DFT results

With DFT-r2SCAN, we obtain for TiTaSi (013) (space group Fddd) a surface energy of 2.51 J m⁻².

With r2SCAN+rVV10, we obtain for the (001) surface of chalcopyrite NaPN2 (space group I-42d) a surface energy of 2.07 J m⁻².